Simulation summary

At the MACE-MPA-0 (machine-learned potential) level, PtPdNi2 (space group R3m, No. 160) shows a Hill shear modulus of 73.87 GPa, a VRH-averaged elastic modulus E of 197.5 GPa, a stiffness matrix element C11 of 334.5 GPa, a stiffness matrix element C12 of 157.5 GPa, a stiffness matrix element C13 of 132.9 GPa and a stiffness matrix element C33 of 306.7 GPa.

At the DFT-r2SCAN level, Ru3IrO8 (space group C2/m, No. 12) (+1.5% equibiaxial strain in (001)) shows an average volume per atom of 10.6 Å^3/atom.